First-principles data

tetragonal Zr4AuGe (space group P4/mcc), bismuth dopant on a germanium site (BiGe), sublattice concentration 1/4 by PET-MAD-S 1.6 (machine-learned potential) -> substitution energy 1.4 eV
HfRh4Ga3 (space group P4/mmm), Si substituting for Ga (site 2 of 3), 1 in 12 by r2SCAN+SOC (remark: doubtful: it includes the strain energy of another functional's geometry) -> substitution energy 0.4 eV
hexagonal niobium diselenide (space group P-6m2), titanium dopant on a niobium site (TiNb) (site 3 of 3), sublattice concentration 1/12 by SevenNet-l3i5 (machine-learned potential) (remark: doubtful: it includes the strain energy of another functional's geometry) -> substitution energy -0.5 eV
cubic Sr6TaO8 (space group Fm-3m), sodium dopant on a strontium site (NaSr), sublattice concentration 1/12 by r2SCAN -> substitution energy 0.1 eV
HfOsP (space group P31m), Se substituting for P (next to 6 Hf and 3 Os), 1 in 9 by MACE-MPA-0 (machine-learned potential) -> substitution energy 1.9 eV
orthorhombic La2Pt3AgGe4 (space group C222), gallium dopant on a germanium site (GaGe) (site 3 of 3), sublattice concentration 1/12 by PBEsol -> substitution energy 0.2 eV
trigonal SnSi3C2Ge2 (space group P3m1), aluminum dopant on a silicon site (AlSi) (next to 3 C and 1 Ge), sublattice concentration 1/12 by PBEsol -> substitution energy -1.3 eV
MnCuZn6 (space group P4/mmm), Cr substituting for Mn, 1 in 4 by MACE-MPA-0 (machine-learned potential) (remark: doubtful: it relaxed to a cell whose proportions differ from the given one's by over 8%) -> substitution energy 0.4 eV
rhombohedral La2PtAl (space group R3m), gallium dopant on an aluminum site (GaAl), sublattice concentration 1/8 by HSE06 -> substitution energy -0.2 eV
tetragonal MgLaRhSi2 (space group I-4m2), aluminum dopant on a silicon site (AlSi), sublattice concentration 1/10 by PBEsol -> substitution energy 1.0 eV
merenskyite (palladium ditelluride), chlorine dopant on a tellurium site (ClTe), sublattice concentration 1/36 by HSE06 (remark: doubtful: it includes the strain energy of another functional's geometry) -> substitution energy 0.0 eV
AgSbO3 (space group C2/m), As substituting for Sb, 1 in 6 by r2SCAN -> substitution energy 0.9 eV